First-principles data

tetragonal YNi$_4$As$_2$ [P4$_2$/mnm], r2SCAN structure by LAK => product ρλ of resistivity and mean free path (constant mean free path, along a) 20.7 ×10⁻¹⁶ Ω m², product ρλ of resistivity and mean free path (constant mean free path, along c) 12.2 ×10⁻¹⁶ Ω m², product ρλ of resistivity and mean free path (constant mean free path, from the conductivity's mean over directions) 16.8 ×10⁻¹⁶ Ω m²